Simulation summary

Within DFT-r2SCAN, Br at an interstitial site in Ta<sub>2</sub>HfN (#129) (remark: with one N atom pushed out of its site, with the framework broken) is found to have a single-atom bromine binding energy in the host of -4.52 eV.